We ran LAK on L12 Ni3Pt (remark: doubtful: it includes the strain energy of another functional's geometry) and found that its mixing energy relative to Ni and Pt in the Fm-3m structure is -139.2 meV atom⁻¹.